First-principles data

| formula | symmetry | system | functional | result |
|---|---|---|---|---|
| Zr2Nb3Fe intermetallic | R-3m | point defect Sc(Nb), Sc doping level: 8.33% | DFT-r2SCAN | unit-cell edge length a 5.663 angstrom; lattice parameter c 12.09 angstrom; mean dopant–neighbour distance over the 12 closest atoms 2.983 angstrom; atomic volume change ΔΩ/Ω0 0.691 % |
| Nb3V5 intermetallic | Cmmm | - | DFT-r2SCAN | unit-cell edge length a 3.165 angstrom; lattice parameter b 4.469 angstrom; lattice parameter c 17.07 angstrom; theoretical density 7.338 g/cm3; average nearest-neighbour interatomic distance 2.568 angstrom; closest atom–atom distance 2.467 angstrom |
| YFeIrSi2 | I-4m2 | Co substituting for Fe, 1 in 5 | DFT-r2SCAN | unit-cell edge length a 4.007 angstrom; lattice parameter c 9.729 angstrom; mean dopant–neighbour distance over the 4 closest atoms 2.353 angstrom; atomic volume change ΔΩ/Ω0 -0.192 % |
| CsCaI3 (cesium calcium iodide) | Cmcm | point defect Se(I) (5-fold site), 1 out of 18 | DFT-HSE06 | unit-cell edge length a 4.671 angstrom; lattice parameter b 16.08 angstrom; lattice parameter c 12.05 angstrom; mean dopant–neighbour distance over the 2 closest atoms 2.976 angstrom; atomic volume change ΔΩ/Ω0 -0.687 % |